DFT results

OH-covered wurtzite ZnO(0001) with 5.6 bridging OH groups per nm², reaction OH* + N2H4 → NHNH2* + H2O (surface group's replacement), 1.08 nm² surface cell / r2SCAN+rVV10 (remark: the polar slab has an unscreened field) / zero-point vibrational contribution to the energy of the activated complex, relative to the separated reactants: -0.04 eV
a-SiO₂ with OH:Si = 1:6 (Si₃₆O₇₅H₆ cell), reaction Si-O + H2S → Si-SH + H-O of one molecule with one Si-O bond, one bond chosen as representative, 1.59 Å long, coordination 4 O at the attacked Si and 2 Si at the leaving O, angle at that O 172° / r2SCAN+rVV10 (remark: the glass is a bond-switching model; the attacked bond doesn't fully break) / zero-point energy correction to the transition-state energy relative to the free gas and the empty glass: 0.10 eV / ΔZPE of reaction (vs. free molecule + bare glass): 0.16 eV
amorphous TeO2, reaction Te-O + NH3 → Te-NH2 + H-O of one molecule with one Te-O bond, at one 2.12 Å bond picked for a low product, with the attacked Te bonded to 4 O, and the leaving O to 2 Te at an angle of 141° to the bond / r2SCAN+rVV10 (remark: a learned potential made the glass; the highest of 2 saddles; rough, as the saddle's unstable mode wasn't resolved) / zero-point energy correction to the transition-state energy relative to the free gas and the empty glass: 0.14 eV
Si(100)-(2×1), with one Cl on each dimer atom, etch step Cl(g) → Cl (on its neighbour Si), with none of the surface's bonds parted (the first reaction of Cl• near the C-Si back bond of (*Si)2(*SiCl)CCl; C in place of the reacting Si atom), 1.18 nm² cell / r2SCAN+rVV10 (remark: its electronic state is in doubt; the etchant has already bound at the start; the saddle may be that of another motion; without the halogen atom's spin-orbit coupling) / zero-point contribution to the energy of the transition state above the separated reactants: 0.00 eV
α-cristobalite SiO2(101) with 4.9 single silanols per nm², reaction O-W(NtBu)2(NMe2)* + O3 → O-W(NtBu)2(NMeCH2-OOOH)* (oxidant's insertion; following O-H* + W(NtBu)2(NMe2)2 → O-W(NtBu)2(NMe2)* + HNMe2; the grafted W is bonded to one O of the surface), 1.63 nm² cell / r2SCAN+rVV10 / zero-point vibrational contribution to the energy of the activated complex, relative to the separated reactants: -0.09 eV / ZPE correction to the reaction energy, separated reactants → product: 0.13 eV